Simulation summary

When β-Ga2O3 (C2/m) with V on 1.67% of the Ga sites (6.3×10²⁰ cm⁻³) (periodic array of neutral dopants, site beside 6 O, at the undoped r2SCAN lattice, no spin-orbit coupling) is calculated with TASK on r2SCAN geometries (remark: not checked against measurements; other states lie between the host-like edges), the theoretical gap between the doped cell's filled and empty bands (at the sampled k-points) is 0.820 eV.